{"compound": "KAl(CO3)2", "space_group": "#148", "system": "at 600 kelvin", "method": "r²SCAN", "median speed (heat carriers along the worst direction) [km/s]": 2.0, "median lifetime (heat carriers along the worst direction) [ps]": 2.9}
{"compound": "SrMnTeO6", "space_group": "P312", "system": "at 300 K", "method": "r2SCAN+U", "median speed (heat carriers along the worst direction) [km/s]": 1.8, "median lifetime (heat carriers along the worst direction) [ps]": 15}